First-principles data

At the optB88-vdW//r2SCAN+rVV10 level, the reaction Si-H* + BuSH → Si-SBu* + H2 (BuSH = butanethiol) on (0001) surface of β-Si₃N₄ bearing 6.0 Si-H bonds and 6.0 NH groups per square nanometer (simulation cell cross-section 1.50 nm²) (remark: r2SCAN+rVV10 missed its lab check on barriers) shows an activation barrier from the adsorbed state of 2.09 eV and a saddle-point energy relative to the isolated reactants of 1.41 eV. At the rev-vdW-DF2//r2SCAN+rVV10 level, the etch step COF2(g) → COF (on 1 O) + F (on 1 W) (COF2 breaking its C-F bond) on clean (001)-oriented slab of monoclinic WO₃ (1.08 nm^2 surface supercell) (remark: not checked against measurements; a higher saddle may lie on the way) shows an activation energy from the adsorbed state of 1.18 eV, a ΔETS (relative to the separated reactants) of 0.60 eV, a reverse reaction barrier of 0.45 eV and a maximum energy climb along the reaction path, from any state to a later one of 1.18 eV. According to ωB97M-V//r2SCAN+rVV10, the reaction O-H* + GaMe3 → O-GaMe2* + CH4 (first ligand exchange) on hydroxylated (-111) surface of monoclinic ZrO₂, bearing 4.5 bridging OH groups per square nanometre (periodic surface cell, 1.33 nm²) (remark: r2SCAN+rVV10 missed its lab check on barriers) has an activation energy from the adsorbed state of 1.16 eV, an energy of the transition state above the separated reactants of -0.21 eV and a barrier for the back reaction of the adsorbed products of 1.04 eV. According to r2SCAN+rVV10, the reaction Si3H8(g) → SiH(SiH3)2* + H* (dissociative adsorption) at neighbouring atoms of two dimers in one row (bare Si and bare Si) on otherwise hydrogen-covered silicon (001)-(2×1) surface (periodic surface cell, 2.36 nm²) (remark: this method missed its lab check on barriers; the saddle may be that of another motion) has an activation energy from the adsorbed state of 0.05 eV, an energy of the transition state above the separated reactants of -0.42 eV, an Ea,rev of 2.36 eV and an overall barrier height, largest energy difference between any state and a later, higher one of 0.05 eV. At the HSE06-D3(BJ)//r2SCAN+rVV10 with a CCSD(T) cluster correction level, the etch step (*O)2SiF2 + H2(g) → (*O)SiHF2 + *OH (H2 breaking the Si-O back bond; once the site has reacted with 1 HF) on amorphous SiO₂ surface with a coverage of 4.1 OH/nm² (Si center, neighbors before reaction F (1.57 Å), F (1.58 Å), O (1.60 Å) and O (1.61 Å), scission of the 1.61 Å bond, 1.45 nm² cell) (remark: r2SCAN+rVV10 missed its lab check on barriers; one patch of a glass that a learned potential made; one site of one small amorphous model; the surface is metastable, as it has a lower form) shows an activation energy from the adsorbed state of 2.63 eV, a ΔETS vs. isolated reactants of 2.58 eV and an Ea,rev of 1.78 eV. According to HSE06-D3(BJ)//r2SCAN+rVV10, the reaction Si2H6(g) → SiH3* + SiH3* (dissociative adsorption; SiH3 goes to the Ge atom and SiH3 to the Si atom) at the two atoms of one dimer (bare Ge and bare Si) on otherwise H-covered Ge(001)-2×1 (2.56 nm² cell) (remark: r2SCAN+rVV10 missed its lab check on barriers) has an activation energy from the adsorbed state of 0.74 eV, an energy of the transition state above the separated reactants of 0.03 eV, an Ea,rev of 2.58 eV and an overall barrier height, largest energy difference between any state and a later, higher one of 0.74 eV. According to r2SCAN on r2SCAN+rVV10 geometries, the reaction Si-O + H2O → Si-OH + H-O of one molecule with one Si-O bond in vitreous Al₂SiO₅ (one site chosen for a low-lying TS, bond length 1.61 Å, attacked Si neighbors: 4 O, leaving O neighbors: 1 Si + 1 Al, Si–O–Al angle: 122°) (remark: barely checked against measurements; a learned potential made the glass; other bonds change too; probably about 0.2 eV too low, to judge by coupled cluster on molecules; the search is unsure in glasses with a metal; includes the molecule's move from another atom, where it may react more easily; the attacked bond doesn't fully break) has a transition-state energy above the molecule's lowest state beside the bond of 0.31 eV. At the r2SCAN+rVV10 level, the reaction C6H11O* + H* → C6H12O at a full inhibitor layer of 3-hexyne (bound by hexyne + H* → C6H11*; 2.7 per nm²) on amorphous TiO2 with 4.1 OH per nm² (1.46 nm² cell) (remark: this method missed its lab check on layers' densities and losses; one patch of a glass that a learned potential made) shows an Ea of 0.81 eV, a reaction energy excluding product desorption of 0.69 eV, a reaction energy to the separated products of 2.08 eV and a ΔE_des (gaseous product) of 1.39 eV. At the r2SCAN+rVV10 level, the reaction aniline → C6H6N* + H* (by C-H scission) on clean molybdenum (110) surface (simulation cell cross-section 1.12 nm²) (remark: this method missed its lab check on barriers) shows an activation barrier from the adsorbed state of 0.94 eV and a saddle-point energy relative to the isolated reactants of -2.53 eV. At the r2SCAN+rVV10 level, the reaction BH3(g) → BH2* + H* (dissociative adsorption) at the two atoms of one dimer (bare Si and bare Si) on clean Si(001)-(2×1) with a single subsurface As dopant atom just under the site (periodic surface cell, 2.36 nm²) (remark: this method missed its lab check on barriers) shows an activation energy from the adsorbed state of 0.15 eV, an energy of the transition state above the separated reactants of -1.90 eV and an Ea,rev of 0.05 eV. According to optB88-vdW//r2SCAN+rVV10, the reaction SiMe2(nBu)(NMe2) → SiMe2(nBu)* + NMe2* (SiMe2(nBu)(NMe2) = butyl(dimethylamino)dimethylsilane) on clean TiN (100) facet (simulation cell cross-section 1.16 nm²) (remark: r2SCAN+rVV10 missed its lab check on barriers; crowded by its periodic images) has an activation barrier from the adsorbed state of 1.37 eV and a saddle-point energy relative to the isolated reactants of -0.14 eV. At the rev-vdW-DF2//r2SCAN+rVV10 level, the reaction O-H* + MoF6 → O-MoF5* + HF (first ligand exchange) on hydroxylated monoclinic HfO2(-111), with 2.3 terminal OH and 2.3 bridging OH per nm² (1.31 nm² cell) (remark: r2SCAN+rVV10 missed its lab check on barriers; other bonds change too) shows an activation energy from the adsorbed state of 0.76 eV, an energy of the transition state above the separated reactants of -1.34 eV and a barrier for the back reaction of the adsorbed products of 0.55 eV.